First-principles data

Compound & Space group & System & Method & Theoretical band gap [eV] \\
\hline
ordered Hf₀.₇₅Zr₀.₂₅S₂ & P2/m & - & r2SCAN+rVV10 & 0.85 \\
Ni₂ZrP₂ & I4/mmm & (100) biaxial strain, ε = +0.5% & HSE & 0.00 \\
ZnHgSSe & R3m & - & ωB97X & 5.51 \\
Au2GaAlO4 & Pnnm & - & PBEsol+U & 0.34 \\
ZnPdLaCa & Amm2 & - & HSEsol & 0.00 \\
Al₄Ga₂P₃N₃ & P3m1 & - & GGA-PBEsol & 0.00 \\
Al₃InAs₂SbP & Pm & fixed InGa₃As₂SbP cell & GGA-PBEsol & 0.52 \\
Al₂W₂NbTi₃ & I4mm & - & optB88-vdW & 0.00 \\
RhFeBaP₂ & I-4m2 & uniaxial strain ∥ [001]: +1%, transverse dimensions constant & HSE & 0.00 \\
Al₃Ga₂PN₄ & R3m & - & HSE & 0.00 \\
CsH₂N & Cm & (100) biaxial strain, ε = +2% & vdW-DF2 & 1.59 \\
Zn₂AgZr₃ & P4/mmm & (001) biaxial strain, ε = -0.8% & HSE & 0.00 \\